Computed values

B4CaS7 (Pmn21) by r²SCAN → effective mass of holes in the c direction 1.4 m_e, hole mass along the b-axis 2.2 m_e, hole mass along the a-axis 2.8 m_e
BaLa2O10Ti3 (Cmcm) by r²SCAN → hole mass along the a-axis 1.2 m_e, effective mass of holes in the c direction 4.9 m_e
Ba3InO9Rh2 (P63/mmc) by r²SCAN → mh (∥ ab) 9.2 m_e, effective mass of holes in the c direction 2.1 m_e
O3SeY3 (R-3) by r²SCAN → mh (∥ ab) 2.5 m_e, effective mass of holes in the c direction 9.8 m_e
Er7FeI12 (R-3) by r2SCAN+rVV10 → mh (∥ ab) 2.0 m_e, effective mass of holes in the c direction 1.4 m_e
C9H8ClN9O6 (P-1) by r2SCAN+rVV10 → effective mass of holes at an angle of 9° to [110] 6.5 m_e, effective mass of holes at 6° to the c-axis 15 m_e, effective mass of holes at an angle of 10° to [1−10] 48 m_e
MnO14P4V (P1) by r2SCAN+U → effective mass of holes at an angle of 5° to [111] 4.9 m_e, effective mass of holes at an angle of 15° to [10−1] 18 m_e, effective mass of holes at an angle of 15° to [1−10] 33 m_e
C16H12F3NO2 (P-1) by r2SCAN+rVV10 → effective hole mass along a direction 11 degrees from the crystallographic b axis 4.0 m_e, hole eff. mass (23° from bc-plane normal) 8.5 m_e, effective mass of holes at an angle of 16° to [1−11] 18 m_e
orthorhombic Y2W3O12 (Pbcn) by r²SCAN → effective mass of holes in the c direction 7.9 m_e, hole mass along the b-axis 11 m_e, hole mass along the a-axis 15 m_e
GaKO8Si3 (P-1) by r²SCAN → effective mass of holes at an angle of 3° to [111] 2.7 m_e, effective mass of holes at an angle of 7° to [10−1] 31 m_e
BeCaCl5K (C2/c) by r2SCAN+rVV10 → hole eff. mass (16° from bc-plane normal) 3.1 m_e, effective mass of holes at 16° to the c-axis 9.7 m_e, hole mass along the b-axis 13 m_e
CdH2O8S2 (P21/c) by r2SCAN+rVV10 → hole mass along the a-axis 5.0 m_e, hole effective mass mh* normal to the (001) plane 28 m_e
AtCl3Nb (Immm) by r2SCAN+rVV10 → hole mass along the a-axis 2.6 m_e
Br3Ce4ClO4 (Amm2) by r2SCAN+rVV10 → hole mass along the b-axis 11 m_e, hole mass along the a-axis 46 m_e
CsF12Mo3Rb2 (R-3m) by r2SCAN+U → mh (∥ ab) 5.3 m_e
Cl2CsCuF (Fmmm) by r2SCAN+rVV10 → hole mass along the a-axis 0.41 m_e, hole mass along the b-axis 1.2 m_e, effective mass of holes in the c direction 9.2 m_e
Bi2InS6Tl3 (C2/m) by r2SCAN+rVV10 → hole eff. mass (8° from ab-plane normal) 0.54 m_e, valence-band hole effective mass at an angle of 8° to a 1.1 m_e, hole mass along the b-axis 1.1 m_e
N5Sr5V (Pbcm) by r²SCAN → effective mass of holes in the c direction 3.3 m_e, hole mass along the b-axis 4.6 m_e, hole mass along the a-axis 16 m_e
CuDy3Se7Sn (P63) by r²SCAN → mh (∥ ab) 0.74 m_e, effective mass of holes in the c direction 2.8 m_e
anti-Ruddlesden-Popper Ba4Sb2O (I4/mmm) by r2SCAN+rVV10 → mh (∥ ab) 0.26 m_e, effective mass of holes in the c direction 4.5 m_e
CaNaO4Pa (Imma) by r²SCAN → effective mass of holes in the c direction 2.2 m_e, hole mass along the a-axis 6.3 m_e, hole mass along the b-axis 6.9 m_e
Br6LiTl2V (P-1) by r2SCAN+U+rVV10 → effective hole mass along a direction 7 degrees from the crystallographic b axis 1.8 m_e, valence-band hole effective mass at an angle of 13° to a 12 m_e, hole eff. mass (14° from ab-plane normal) 22 m_e
epidote (Al2Ca2FeHO13Si3) by r2SCAN+U → effective mass of holes at an angle of 3° to [101] 8.0 m_e, effective mass of holes at an angle of 11° to [10−1] 36 m_e
hexagonal BiK3 (P63/mmc) by r2SCAN+rVV10 → mh (∥ ab) 5.8 m_e, effective mass of holes in the c direction 2.6 m_e
AgO12P3Ti2 (R-3c) by r²SCAN → mh (∥ ab) 6.0 m_e, effective mass of holes in the c direction 2.2 m_e
Cs2Se3U (C2/m) by r2SCAN+rVV10 → hole mass along the a-axis 7.4 m_e, hole mass along the b-axis 8.9 m_e, hole effective mass mh* normal to the (001) plane 21 m_e
AgAuBi2Rb4 (C2/m) by r2SCAN+rVV10 → effective mass of holes at an angle of 19° to [101] 1.7 m_e, effective mass of holes at 20° to the c-axis 2.4 m_e, hole mass along the b-axis 5.9 m_e
Cs2Ga2O7Sb2 (P-3m1) by r²SCAN → mh (∥ ab) 14 m_e, effective mass of holes in the c direction 21 m_e
GdO8P2Tb (I-4m2) by r²SCAN → mh (∥ ab) 2.6 m_e, effective mass of holes in the c direction 8.2 m_e
K2Po4RaSn (I-42m) by r2SCAN+rVV10 → mh (∥ ab) 0.56 m_e, effective mass of holes in the c direction 4.2 m_e
As2CsGa2O7Rb (Imm2) by r²SCAN → hole mass along the b-axis 1.1 m_e, hole mass along the a-axis 9.3 m_e, effective mass of holes in the c direction 29 m_e
CrO6SrTe (P-31c) by r²SCAN → mh (∥ ab) 8.2 m_e